Simulation summary

formula & space group & case & theory & result \\
\hline
SrMn2CrF8 & Cmmm, no. 65 & - & r2SCAN+U and HSE06 & highest polar longitudinal frequency 529 cm-1 \\
Sm3ReO7 & Amm2 & at 600 K & r²SCAN & isochoric heat capacity 2.84 MJ/(m³ K) \\